First-principles data

(-111) facet of monoclinic HfO₂ bearing 2.3 terminal and 2.3 bridging hydroxyl (OH) groups per square nanometer, reaction O-H* + MoCl5 → O-MoCl4* + HCl at a full inhibitor layer of (dimethylamino)trimethylsilane (bound by SiMe3(NMe2) + H* → SiC3H9* + C2H7N; 3.1 per nm²), less one molecule per cell,, 1.31 nm² cell
functional: HSE06-D3(BJ)//r2SCAN+rVV10
remark: not checked against measurements; the reference layer relaxed to a lower form
E(separated products) − E(separated reactants): -0.47 eV